## WC-type TaC (No. 187)
r²SCAN results
ΔEf: -0.3 eV per atom
experiment: TaC (Fm-3m): formation enthalpy -144.7 kJ/mol (298 K)